1. Be3ZnPo2Te2 [C2]: r2SCAN+rVV10 magnetic moment 0.0 μB per atom
2. Sr4Bi2O [I4/mmm]: r2SCAN+rVV10 volume 31 Å³ per atom
3. ThUAl4 [F-43m]: DFT-r2SCAN largest atomic moment 2.76 μB, magnetisation 0.37 T, size of the spin polarisation at Fermi level 8 %, lead of parallel spins over the best other order 63 meV per magnetic atom
4. BaRh$_{2}$Si$_{2}$ [I4/mmm]: DFT-PBE magnetic moment 0.0 μB per atom
5. Ti$_{5}$Te$_{2}$S$_{2}$ [C2/m]: r2SCAN+rVV10 theoretical band gap 0.0 eV
6. as-grown Ge:Ga (Ga concentration 10^19.75 cm⁻³, growth at 900 °C): HSE with exchange set by host (25% Si, 33% Ge) (remark: an upper limit) log10 of the compensating charge per cm³ 12
7. GaAs:Zn ([Zn] = 10^16.72 cm⁻³, growth temperature 850 °C, anion share 0.48): VASP (PBEsol with hybrid band edges) (remark: in holes, at the solubility limit) log10 of the doping limit per cm³ 19.93
8. (0 1 0) MgTeO$_{4}$ surface [P2/c]: band alignment in G0W0 (on r2SCAN's bands) ionisation energy by G0W0 at the most stable face 9.09 eV, electron affinity by G0W0 4.54 eV